compound  space group  case  theory  result  lab value
tetragonal MgAl2  I41/amd  -  DFT-r2SCAN  theoretical density 2.43 g/cc; decomposition energy (negative if stable) 35 meV per atom; atomization energy per atom 2.94 eV atom⁻¹; electronic density of states at the Fermi level N(E_F) 0.39 per eV per atom  -
KPbVO4  P-3m1  no spin  r2SCAN+U  theoretical density 5.26 g/cc  -
orthorhombic ScMn2Al3  Pmmm  -  DFT-r2SCAN  theoretical density 4.16 g/cc; atomization energy per atom 3.88 eV atom⁻¹; electronic density of states at the Fermi level N(E_F) 0.43 per eV per atom  -
PdGeF8  Imm2  -  DFT-r2SCAN  theoretical density 4.68 g/cc; decomposition energy (negative if stable) 26 meV per atom; atomization energy per atom 3.42 eV atom⁻¹  -
zinc-blende mercury(II) telluride  -  -  DFT (LDA)  theoretical density 8.18 g/cc; electronic density of states at the Fermi level N(E_F) 0.01 per eV per atom  density 8.07 g/cm³ (zincblende)
rhombohedral LaMg3Sb3  R3m  -  r2SCAN+rVV10  theoretical density 4.46 g/cc; decomposition energy (negative if stable) 14 meV per atom; atomization energy per atom 3.35 eV atom⁻¹  -
EuAsO4  I41/a  -  r2SCAN+rVV10  theoretical density 6.67 g/cc; decomposition energy (negative if stable) -181 meV per atom; atomization energy per atom 5.19 eV atom⁻¹  -
Ag2SO4  Fddd  -  DFT (LDA)  theoretical density 5.78 g/cc  density 5450 kg/m³ (302 K)
Ag3FeCl6  P-31c  -  r2SCAN+rVV10  theoretical density 4.47 g/cc; decomposition energy (negative if stable) 17 meV per atom; atomization energy per atom 3.08 eV atom⁻¹  -
tetragonal LiRhSi  P4/nmm  -  DFT-r2SCAN  theoretical density 4.74 g/cc; atomization energy per atom 4.59 eV atom⁻¹; electronic density of states at the Fermi level N(E_F) 0.194 per eV per atom  -
rhombohedral CsRuO3F3  R3  -  r2SCAN+rVV10  theoretical density 4.28 g/cc; decomposition energy (negative if stable) 135 meV per atom; atomization energy per atom 3.94 eV atom⁻¹  -
Rb2AgAs  Cmcm  -  r2SCAN+rVV10  theoretical density 4.58 g/cc; atomization energy per atom 2.44 eV atom⁻¹  -
tetragonal RbMnBe3As3  P4mm  -  r2SCAN+rVV10  theoretical density 4.33 g/cc; atomization energy per atom 3.52 eV atom⁻¹  -
orthorhombic Cs3NaTe  Cmc21  -  DFT-PBE  theoretical density 2.68 g/cc; decomposition energy (negative if stable) 87 meV per atom; atomization energy per atom 1.67 eV atom⁻¹  -
tetragonal Cs2LiVF6  I4/mmm  -  r2SCAN+rVV10  theoretical density 4.71 g/cc; decomposition energy (negative if stable) 28 meV per atom; atomization energy per atom 4.58 eV atom⁻¹  -
orthorhombic strontium yttrate  Cmcm  -  DFT-PBE  theoretical density 5.17 g/cc; atomization energy per atom 6.51 eV atom⁻¹  SrY2O4 (Pnma): density 5.28 g/cm³ (ceramic, 298 K, bulk density of sintered sample, 98.8% dense)